Computed values

wurtzite aluminum nitride in #186, point defect O$_{\mathrm{i}}$, charge -1, spin 1/2, about Cs symmetry, nucleus: N with 4 Al at 1.77 to 2.05 Å and 1 O at 2.03 Å, with the most spin by PBEsol on HSE06 geometries (remark: this charge is never the stable one) -> ¹⁴N isotropic hyperfine coupling constant 17.5 MHz, axial part b of the ¹⁴N hyperfine interaction (A∥ = a$_{iso}$ + 2b) 28.4 MHz, ¹⁴N nuclear quadrupole coupling constant 3.30 MHz, site spin magnetisation (Voronoi-cell integration) 0.526 electrons